compound; space group; system; functional; remark; result
gamma-Mg2GeO4; -; -; the RPA on formation and cohesion (on r²SCAN's orbitals); -; "RPA cohesive energy 5.00 eV/atom; compound formation energy from RPA total energies -2.65 eV/atom"
Mg14AlBi; P-6m2, No. 187; -; r²SCAN; -; average volume per atom 22.5 Å³ per atom
SrMnN2; Pbca; double counting: following, bands: pbesol, kelvin: 600; PBEsol+DMFT at 600 K; -; "magnetic-ion character at the poorer band edge in DMFT, set to 0 if gapless or if a wide band determines the gap 0.00 %; DMFT average long-lived local moment per Mn atom 2.18 μ_B"
BaMoF7; P2_1/c, No. 14; -; r²SCAN+U; the magnetic order is undecided; "max. atomic moment 0.52 μ_B; magnetisation μ0M 0.08 T; energy change from FM to the most stable non-FM ordering 0.0 meV per magnetic atom"
AuSn2P; R-3m; -; r²SCAN; -; "modulus of rigidity (G) 38 GPa; Young's modulus E 98 GPa"
CoAlSi; Pnma, No. 62; -; r²SCAN; -; formation energy from the elements -0.39 eV/atom
LiGa2V3O8; R-3m, No. 166; -; HSE; -; formation energy from the elements -2.48 eV/atom
MoP2; Cmc2_1, No. 36; -; the RPA on a reaction (on r²SCAN's orbitals); -; RPA average voltage vs. Li down to 0.05 V 0.80 V
LiPbCl3; Pnma, No. 62; -; r²SCAN; -; formation energy from the elements -1.67 eV/atom
Pd2Au5(010) slab; C2/c, No. 15; -; r²SCAN; -; vacuum work function 5.20 eV
melilite Sr2CoSi2O7; -; -; derived from the RPA on the spins' coupling (on r²SCAN+U's orbitals); too small to rank the orders; RPA stabilization energy of the lowest antiferro- or ferrimagnetic order over FM 1.3 meV per magnetic atom
Tl3SiTe3; P-1; -; r²SCAN+rVV10; -; B0 21 GPa